Computed values

orthorhombic FeNi5 (010) surface (Cmmm), 5.2 Å slab by PBEsol => workfunction 4.9 eV
orthorhombic AsSeY (010) surface (Pnma), 5.8 Å slab by vdW-DF => workfunction 4.6 eV
CaScTiPt2 (I-4m2), (100) surface, 8.7 Å film by HSE06 => workfunction 3.4 eV
tetragonal RhSn4 (110) surface (I4_1/acd), 4.4 Å slab by r²SCAN => workfunction 4.5 eV